Computed values

Tl₃TbTm₂Se₆ (C2/m) by r2SCAN+rVV10 => nearest-neighbour Tm–Se distance 2.82 Å, nearest-neighbour Tb–Se distance 2.86 Å, nearest-neighbour Tl–Se distance 3.27 Å
Mg2Al2Se5 (P-3m1) by r2SCAN+rVV10 => nearest-neighbour Al–Se distance 2.29 Å, nearest-neighbour Mg–Se distance 2.65 Å
RbNaMnI₄ (P2₁/m) by r2SCAN+U+rVV10 => nearest-neighbour Mn–I distance 2.68 Å, nearest-neighbour Na–I distance 3.14 Å, nearest-neighbour Rb–I distance 3.54 Å
Sc₃Al₅O₁₂ (Ia3̄d) by r²SCAN => nearest-neighbour Al–O distance 1.75 Å, nearest-neighbour Sc–O distance 2.22 Å
NiPu₂HfS₅ (Cmc2₁) by r²SCAN => nearest-neighbour Ni–S distance 2.19 Å, nearest-neighbour Hf–S distance 2.47 Å, nearest-neighbour Pu–S distance 2.76 Å
Sr₂Ca₂Bi₂Se (I4/mmm) by r2SCAN+rVV10 => nearest-neighbour Ca–Se distance 2.66 Å, nearest-neighbour Sr–Se distance 3.09 Å, nearest-neighbour Sr–Bi distance 3.36 Å
NbVGaC (P6̄m2) by r²SCAN => nearest-neighbour V–C distance 2.03 Å, nearest-neighbour Nb–C distance 2.18 Å, nearest-neighbour V–Ga distance 2.70 Å, nearest-neighbour Nb–Ga distance 2.83 Å
Y₆Rh₂Te₃S (C2/m) by r2SCAN+rVV10 => nearest-neighbour Y–Rh distance 2.76 Å, nearest-neighbour Y–S distance 2.86 Å, nearest-neighbour Y–Te distance 3.10 Å
Fe₄O(PO₄)₂ (P2₁/c) by r2SCAN+U => nearest-neighbour P–O distance 1.52 Å, nearest-neighbour Fe–O distance 1.93 Å
P (Pmna) by r2SCAN+rVV10 => NN P–P separation 2.21 Å
CaAlSnH (P3m1) by r²SCAN => nearest-neighbour Al–H distance 1.71 Å, nearest-neighbour Ca–H distance 2.57 Å, nearest-neighbour Al–Sn distance 2.64 Å
Cs₂SrPuO₄ (P2/m) by r2SCAN+U => nearest-neighbour Pu–O distance 2.18 Å, nearest-neighbour Sr–O distance 2.53 Å, nearest-neighbour Cs–O distance 3.01 Å
HgTi(AsO₄)₂ (C2/m) by r²SCAN => nearest-neighbour As–O distance 1.68 Å, nearest-neighbour Ti–O distance 1.90 Å, nearest-neighbour Hg–O distance 2.03 Å
TlBa2DyS5 (Cmc21) by r2SCAN+rVV10 => nearest-neighbour Tl–S distance 2.45 Å, nearest-neighbour Dy–S distance 2.64 Å, nearest-neighbour Ba–S distance 3.13 Å
Na₃LaAc₂S₆ (C2/m) by r2SCAN+rVV10 => nearest-neighbour La–S distance 2.91 Å, nearest-neighbour Na–S distance 2.95 Å, nearest-neighbour Ac–S distance 2.97 Å
CaCuCmO₃Cl (P4/nmm) by r2SCAN+U => nearest-neighbour Cu–O distance 1.95 Å, d_NN(Cm–O) 2.31 Å, nearest-neighbour Ca–O distance 2.46 Å, nearest-neighbour Cu–Cl distance 2.70 Å